Simulation summary

1. AlCu2BS4 (space group No. 42): DFT-PBEsol median energy of optical excitations 5.606 eV, energy relative to the I-4 ordering 32.65 meV per atom
2. RuSrO3 (space group No. 74), (010) in-plane biaxial strain of +2%: DFT (r2SCAN) computed bandgap energy 0.00 eV [experiment: unstrained RuSrO3 (Pnma): band gap 0 eV (a metal, no gap)]
3. Sn4Cu2NbZr (space group No. 8), pressure: 4 GPa: hybrid DFT (HSE06) electronic density of states near the Fermi level (within about 0.4 eV) 0.241 states/eV per atom
4. chalcopyrite-type CuPN2, (100) in-plane biaxial strain of +1.6%: DFT-PBEsol V/N 9.7 Å³ per atom
5. AsSb5 (space group No. 8): DFT (LDA) electronic density of states near the Fermi level (within about 0.2 eV) 0.096 states/eV per atom
6. LaIn2NaP2 (space group No. 164): BLYP electronic density of states near the Fermi level (within about 0.2 eV) 0.641 states/eV per atom
7. Sn2MgSrSe4 (space group No. 65), +3% (100) biaxial strain, out-of-plane dimension fixed: hybrid DFT (HSE06) computed bandgap energy 0.00 eV
8. BiCa2KO5 (space group No. 71): DFT-PBEsol electron effective mass m* 0.58 m0